{"formula": "GaAsO4·H2O", "sg": "C2/c", "xc": "r2SCAN shifted to the HSE06 gap", "refractive index n (λ → ∞)": 1.72, "high-frequency dielectric constant ε∞": 2.95, "real part of the complex refractive index at 589 nm": 1.74, "long-wavelength Δn": 0.070, "birefringence Δn at 589 nm": 0.071, "Abbe coefficient": 56}
{"formula": "CdSnGe2Cl8", "sg": "P-1", "xc": "r2SCAN+rVV10 shifted to the HSE06 gap", "refractive index n (λ → ∞)": 2.07, "high-frequency dielectric constant ε∞": 4.27, "real part of the complex refractive index at 589 nm": 2.16, "long-wavelength Δn": 0.059, "birefringence Δn at 589 nm": 0.068, "Abbe coefficient": 16}